We ran the study of a defect (r2SCAN, against HSE06's band edges) on an interstitial H atom in distorted-rutile niobium dioxide in #88 and found that its defect's formation energy in mid-gap, under the growth that favours it is 1.49 eV.

When the neutral O vacancy in CdTi(BO₃)₂ in #148 (under oxygen-rich conditions) is calculated with HSE06, the formation energy is 5.93 eV.

We ran r²SCAN on AuAsO4 in C2/c and found that its density is 6.04 g/cm³, its energy above competing phases is -42 meV/atom and its cohesive energy is 3.70 eV/atom.

We ran HSE06 on Li2NiOF2 in P4/nmm and found that its calculated least direct gap is 4.78 eV.

When a (0 2 1)-oriented Ti₂NbAl surface in #63 is calculated with r²SCAN, the surface energy is 2.32 J/m2.

When ordered MgSn₀.₅Ge₀.₅N₂ in #31 is calculated with r2SCAN+rVV10, the magnetic moment is 0.00 μB/atom.

When a (2 0 1̄)-oriented Er₂PdGa₃ surface in #8 is calculated with RPBE, the adsorption energy of N by RPBE is -1.08 eV.

When the (111) surface of PrNiSi2 in Cmcm (no spin) is calculated with r²SCAN, the work function is 3.93 eV.

We ran r2SCAN+rVV10 on the (0001) surface of Al2Se3 in P-3m1 and found that its surface energy is 0.13 J/m2.

When NaTa₃O₈ in #14 is calculated with r²SCAN, the shear modulus is 66 GPa and the Young's modulus is 168 GPa.

When Zn5Al4 in I4/mmm is calculated with r²SCAN, the bulk modulus is 91 GPa.

When ordered GaSb₀.₇₅As₀.₂₅ in #215 is calculated with HSE06, the calculated least direct gap is 0.71 eV. As measured, GaSb0.75As0.25 (alloy, F-43m) has a band gap of 0.68 eV (polycrystal, 300 K, optical).